Calculated properties

When Cu_Zr in monoclinic zirconium dioxide (charge +2, spin 3/2, about C1 symmetry, nucleus: O with 3 Zr at 2.08 to 2.18 Å and 1 O at 2.28 Å, 4.97 Å from the atom with the most spin) is calculated with r2SCAN on HSE06 geometries (remark: a lower, rearranged state exists; the ground state is unsure), the ¹⁷O NQCC is -3.83 MHz and the net unpaired spin inside the atomic Voronoi polyhedron is 0.266 electrons. When the splitting of SiH3SiH* into SiH3* and SiH* on the Mo3Si(110) surface with silicon as the outermost layer is calculated with harmonic transition-state theory on r2SCAN+rVV10//rev-vdW-DF2 (remark: the same calculation in rev-vdW-DF2 missed its lab check on barriers; an adsorbate has partly split), the log10(k_f/s⁻¹) at 200 °C is 7.1, the log10(k_f/s⁻¹) at 300 °C is 8.1 and the log10(k_f/s⁻¹) at 400 °C is 8.8. We ran RPBE//r2SCAN+rVV10 on the reaction Al* + N2H4(g) → Al(N2H4)* at a top Al atom (originally bonded to 5 F) on 5-fold site of α-AlF3(01-12) (in-plane supercell area: 1.92 nm2) (remark: not checked against measurements) and found that its reaction energy for uptake of the ligand is -1.58 eV. We ran r2SCAN on a Ga atom (bonded to 4 O; to 5 O without the defect; 3.66 Å from the defect) at an O vacancy (charge 0; the missing O was bonded to 1 In and 3 Ga; nearest metals Ga at 1.3 Å, In at 2.2 Å, Ga at 2.4 Å, Ga at 3.0 Å and In at 3.5 Å) in amorphous In-Ga oxide (In:Ga = 1:5) (remark: such values missed their lab check; a learned potential made the glass) and found that its ⁷¹Ga quadrupolar coupling constant C_Q is -25.9 MHz and its quadrupolar asymmetry parameter η_Q is 0.42. When the gas-phase reaction NCCHO → HCN + CO is calculated with CCSD(T)//PBE0-D3(BJ) (remark: the same calculation in ωB97M-V missed its lab check on main-group barriers), the activation enthalpy of an individual reaction step at 298 K is 270.6 kJ/mol. When the gas-phase ion-pair formation e⁻ + Co(O)H2 → CoH2⁺ (rearranged) + O⁻ + e⁻ is calculated with CCSD(T)//ωB97X-D3(BJ) (remark: not checked against measurements; some of this molecule's thresholds have a large triples correction; spin-contaminated; a species has a lower, rearranged form; the neutral has a lower form), the E_th (thermochemical, 0 K) is 9.42 eV. When an O atom (bonded to 1 Ga and 2 Zn; 3.64 Å from the defect) at interstitial H (charge +1; as a hydroxyl; nearest metals Ga at 2.4 Å, Zn at 2.5 Å, Zn at 2.6 Å, Ga at 2.8 Å and Zn at 3.1 Å) in amorphous Ga-Zn-O with Ga:Zn = 1:2 is calculated with r2SCAN (remark: such values missed their lab check; a learned potential made the glass), the ¹⁷O C_Q is 4.52 MHz and the quadrupolar asymmetry parameter η_Q is 0.14. When interstitial H in a TiN(001)/a-Al2O3/TiN(001) stack (interface 1, 1.1 Å from the electrode's surface plane, 8.6×10¹³ /cm²) is calculated with LAK (remark: one site in one model; only its sign was checked against measurements), the ΔΦ_B,n (> 0 when the effective work function increases) is -0.07 eV. When a surface Si atom (bonded to 3 N, and to F of the adsorbate; 1.4 Å below the adsorbate-free surface's top heavy atom) beside reacted XeF2 (split into Xe (with no bond to the surface), F (with no bond to the surface) and F (on Si)) on (0001)-oriented β-Si3N4 with surface concentrations of 6.0 × 10¹⁴ NH2/cm² and 6.0 × 10¹⁴ NH/cm² (adsorbed at a surface density of 0.67 × 10¹⁴ per cm²) is calculated with r2SCAN+rVV10 (remark: other products may be lower), the shortest Si–N bond length is 1.71 angstrom, the longest Si–N bond is 1.75 angstrom and the interatomic distance of the Si-F bond (substrate to adsorbate) is 1.64 angstrom. We ran rev-vdW-DF2 on r2SCAN+rVV10 geometries on the reaction Si-O + H2O → Si-OH + H-O of one molecule with one Si-O bond in Al2SiO5 in non-crystalline form (averaged over 3 representative bonds) (remark: barely checked against measurements; a learned potential made the glass; probably about 0.2 eV too low, to judge by coupled cluster on molecules; the search is unsure in glasses with a metal; at some sites the attacked bond doesn't fully break; includes the molecule's move from another atom, where it may react more easily; at some sites a higher saddle may lie on the way) and found that its E_a (from the molecule's lowest state next to the bond) is 2.19 eV. We ran PBEsol (partly with r2SCAN force constants) + T-matrix and Boltzmann transport on As on P's site in zinc-blende BP in F-43m (neutral, 1e20 defects/cm³) (remark: the same calculation in r2SCAN missed its lab check) and found that its mode-averaged phonon scattering rate at 1.5 THz due solely to defect-induced mass disorder is 0.083 ns⁻¹, its mode-averaged phonon scattering rate at 2 THz due solely to defect-induced mass disorder is 0.29 ns⁻¹, its mode-averaged phonon scattering rate at 3 THz due solely to defect-induced mass disorder is 2.0 ns⁻¹, its mode-averaged phonon scattering rate at 4 THz due solely to defect-induced mass disorder is 11 ns⁻¹, its mode-averaged phonon scattering rate at 6 THz due solely to defect-induced mass disorder is 160 ns⁻¹ and its mode-averaged phonon scattering rate at 8 THz due solely to defect-induced mass disorder is 73 ns⁻¹. We ran r2SCAN+rVV10 on one Ar atom in SiO2 in non-crystalline form (at the top of the barrier for crossing a ring of 8 Si and 8 O at one periodic cell's bottleneck, centred 2.03 Å from the nearest atom of the undisturbed structure, closest gas–glass contact Ar–O 2.62 Å) (remark: a learned potential made the glass) and found that its guest harm. vib. freq. (highest, glass fixed) is 230 cm^-1 and its ω_harm of the guest (2nd highest mode, fixed host) is 160 cm^-1. We ran DD-PBE0 on vacancy–hydrogen complex with two H in one V_O in low-density amorphous InGaZnO4 (4.75 g/cm³) (remark: a learned potential made the glass; not checked against measurements) and found that its SD of the (+2/0) CTL over sites is 0.26 eV and its std. dev. of ε(+2/0) across sites, each charge state taken after any hop to lower energy is 0.20 eV. We ran scalar-relativistic r2SCAN on a pair of neutral He and Cr atoms in vacuum (lowest state found, V(r)/(Z_1Z_2e²/4πε_0r)) (remark: not checked against measurements) and found that its screening function of the repulsive pair potential at 2 Å is 0.00109, its screening function of the repulsive pair potential at 2.2 Å is 0.000774, its screening function of the repulsive pair potential at 2.4 Å is 0.000553, its screening function of the repulsive pair potential at 2.6 Å is 0.000389 and its screening function of the repulsive pair potential at 2.8 Å is 0.000267. When an O atom (of a hydroxyl; neighbours Ga at 1.95 Å (which has 5 O), In at 2.29 Å (5 O); H at 0.972 Å; 0.97 Å from the defect) at interstitial H (charge -1; as a hydroxyl; nearest metals Ga at 2.4 Å, In at 2.5 Å, In at 2.8 Å, Ga at 2.9 Å and Ga at 3.0 Å) in amorphous In-Ga oxide (In:Ga = 1:2) is calculated with r2SCAN (remark: such values missed their lab check; a learned potential made the glass; it may ionize in a larger cell; metals trap two of the electrons, and in HSE06 such forms are almost never as stable as charge +1), the ¹⁷O C_Q is -5.67 MHz and the quadrupolar asymmetry parameter η_Q is 0.46. When Zr_Al in monoclinic Al7BN8 in Cm (chemically ordered alloy, 4b site, 4 N neighbors, mean bond length 1.90 Å) is calculated with r2SCAN, the Bader charge of the Zr atom in charge state +1 is 2.30 e, the Bader charge of the Zr atom in charge state 0 is 1.98 e and the Bader charge of the Zr atom in charge state -1 is 1.50 e.